DFT results

Formula & Space group & System & Theory & Result \\
\hline
Ca3WN3 & P63/m & - & r2SCAN & lowest optical phonon at the zone centre (negative if imaginary) 85.45 cm⁻¹ \\
Ti$_{2}$GaN & #194 & In replacing Ti, 1 in 16 & r2SCAN & substitution energy 3.9 eV \\
Al2B5N7 & C2 & - & GFN1-xTB (tight binding) & calculated widest gap near the Fermi level 3.738 eV; calculated gap between filled and empty levels 3.738 eV \\
MnBe5Te6 & Cm & - & PBEsol & bulk modulus 57 GPa \\